First-principles data

Task: estimate the LAK on r²SCAN geometries result for an In atom (with a share of the trapped electrons; neighbours O at 2.10, 2.15, 2.15 and 2.18 Å; nearest metal In at 2.91 Å; 1.9 Å from the defect) at an O vacancy (charge 0; the missing O was bonded to 4 In; nearest metals In at 1.9 Å, In at 2.2 Å, In at 2.6 Å, In at 2.7 Å and Zn at 3.2 Å) in amorphous In-Ga-Zn oxide (In:Ga:Zn = 2:1:1) (remark: such values missed their lab check, which had only other elements; a learned potential made the glass).
Answer: quadrupole coupling C_Q of ¹¹⁵In -204 MHz and field-gradient asymmetry η 0.29

Task: estimate the scalar-relativistic r²SCAN result for the isolated neutral Sr–Te diatomic system (lowest electronic state found, relative to the separate atoms) (remark: not checked against measurements).
Answer: interaction energy (0.3 Å apart) 11504.6 eV, interaction energy (0.35 Å apart) 7889.5 eV, interaction energy (0.4 Å apart) 5439.2 eV, interaction energy (0.45 Å apart) 3868.5 eV, interaction energy (0.5 Å apart) 2854.1 eV and interaction energy (0.6 Å apart) 1661.3 eV

Task: estimate the r2SCAN result for Si replacing Al next to a missing Al atom (Si_Al–V_Al) in wurtzite AlN (charge -1, C1 symmetry).
Answer: bond length Si-N (the shortest at the defect) 1.683 Å and net spin moment 1 μB

Task: estimate the HSE06 (partly with r²SCAN force constants) + T-matrix and Boltzmann transport result for Zn replacing Ga (Zn_Ga) in zinc-blende GaP (charge -1, no free-carrier scattering) (remark: the same calculation in r2SCAN missed its lab check on dopants that give free carriers; the defect's scattering is probably a little low).
Answer: threshold defect concentration (lowering the lattice thermal conductivity at 300 K by 10%) 5.5e+19 cm⁻³ and threshold defect concentration (lowering the lattice thermal conductivity at 300 K by 50%) 8.8e+20 cm⁻³

Task: estimate the transition-state theory on r²SCAN+rVV10 result for the reaction O-H* + Ru(EtCp)2 → O-Ru(EtCp)* + EtCpH (Ru(EtCp)2 = bis(ethylcyclopentadienyl)ruthenium) at a full inhibitor layer of (dimethylamino)dimethyl(3,3,3-trifluoropropyl)silane (bound by SiMe2(C2H4CF3)(NMe2) + H* → SiC5H10F3* + C2H7N; 0.7 per nm²) on methylated amorphous SiO2 (a model of SiOCH), with 2.8 Si-CH3 and 1.4 OH per nm² (1.45 nm² cell, gas at 10 Pa) (remark: not checked against measurements; an unconfirmed saddle; includes a rearrangement of the surface; one patch of a glass that a learned potential made; the slab may have a lower form; with estimated vibrations).
Answer: Arrhenius activation energy of the reaction from the adsorbed state (250 °C) 2.44 eV, log10 of the prefactor of the reaction from the adsorbed state in s⁻¹ (250 °C) 13.2, log10 of the rate constant of the reaction from the adsorbed state in s⁻¹ (250 °C) -10.3, log10 of the reverse rate constant in s⁻¹ (250 °C) 6.9 and log10 of the reaction probability per collision (250 °C) -23.6

Task: estimate the TASK result for tetragonal SnP (remark: not checked against measurements).
Answer: Fermi surface area summed over both spins 23.9 Å⁻², mean Fermi velocity 15.1 ×10⁵ m/s and density of states at the Fermi level 0.226 states/(eV atom)

Task: estimate the PBEsol on rescaled r²SCAN geometries result for interstitial H in Pt (space group Fm-3m) (most stable site, H taken from H2 gas) (remark: run without spin, though r2SCAN would give the crystal moments).
Answer: solution energy (without zero-point energy) 0.46 eV and solution energy (with zero-point energy from r2SCAN) 0.48 eV

Q: What does r²SCAN+rVV10 give for the reaction Y(OCH3)2* + F* + CH3OH(g) → Y(OCH3)3* + HF(g) at a top Y atom (originally bonded to 8 F) on (010) surface of YF₃ (1.66 nm² cell) (remark: not checked against measurements; a state may be metastable)?
A: The reaction energy of the ligand's uptake is 0.89 eV.

Q: What does LAK on r²SCAN geometries give for a Zn atom (bonded to 4 O; 3.62 Å from the defect) at an O vacancy (charge 0; the missing O was bonded to 4 Zn; nearest metals Zn at 1.5 Å, Zn at 1.9 Å, Zn at 2.2 Å, Zn at 2.3 Å and Zn at 3.3 Å) in amorphous In-Zn oxide (In:Zn = 1:3) (remark: such values missed their lab check; a learned potential made the glass; includes a lasting rearrangement of the glass)?
A: The quadrupole coupling C_Q of ⁶⁷Zn is -18.1 MHz.

Task: estimate the RPBE//r²SCAN+rVV10 result for the etch step *TiBr + HBr(g) → *TiBr-Br + H (on 1 O) (HBr splitting its H-Br bond; once the site has reacted with 1 HBr) on bare rutile TiO2(110) (1.15 nm² cell) (remark: not checked against measurements; sensitive to the slab's thickness).
Answer: adsorption energy before reaction (negative if bound) 0.25 eV

Q: What does PBE0-D3(BJ)//ωB97X-D3(BJ) give for the pre-reaction complex for the gas-phase abstraction reaction AlH(CH₃)₂ + CH₃ → Al(CH₃)₂ + CH₄ (doublet) (remark: not checked against measurements)?
A: The enthalpy at 298 K relative to the separated reactants is -29.1 kJ/mol.

Q: What does HSE06 on r²SCAN geometries give for an O atom (bonded to 3 In and 1 Zn; 3.48 Å from the defect) at interstitial H (charge +1; as a hydroxyl; nearest metals Ga at 2.3 Å, Zn at 2.6 Å, In at 2.6 Å, Zn at 3.1 Å and Zn at 3.4 Å) in amorphous InGaZnO₄ with a low mass density of 5.24 g cm⁻³ (remark: such values missed their lab check; a learned potential made the glass)?
A: The quadrupole coupling C_Q of ¹⁷O is -1.89 MHz.

Q: What does r²SCAN+rVV10//rev-vdW-DF2 give for the reaction SiBr2Cl* → SiBr2* + Cl* on Si-terminated Mo5Si3(110) (remark: the same calculation in rev-vdW-DF2 missed its lab check; further bonds break past the saddle)?
A: The activation barrier from the adsorbed reactant is 0.41 eV.

Task: estimate the r²SCAN+rVV10 result for the band of the skeletal bend at CH bonded to two C and Ru (mixed with the antisymmetric Ru-C stretch of CH bonded to two C and Ru; 2 modes per cell) at the reacting site after the step Si-H* + RuCp2 → Si-Ru(C5H5)* + CpH on Si(100)-(2×1)-H phase with all dimers doubly occupied as H–Si–Si–H (1.2 nm² cell) (remark: the product may have lower forms).
Answer: harmonic wavenumber (intensity-weighted mean) 589 cm-1 and harmonic wavenumber with D in place of H 526 cm-1

Task: estimate the ωB97M-V//ωB97X-D3(BJ) result for the dissociation of FeS⁺ into Fe and S⁺ in the gas phase (remark: not checked against measurements; a ground state's spin is unsure).
Answer: dissociation energy at 0 K 5.24 eV

Task: estimate the r2SCAN result for molecular N₂ trapped interstitially in an amorphous In/Ga/Zn oxide, In:Ga:Zn = 3:2:1 (at a site beside a void where it rests at charge 0 as an N2 molecule, with N bonded to no metal, and N bonded to In at 2.49 Å, Fermi level at the conduction band minimum, against N2 gas) (remark: a learned potential made the glass; not checked against measurements; without dispersion; one site in one model).
Answer: formation energy (charge 0) 1.50 eV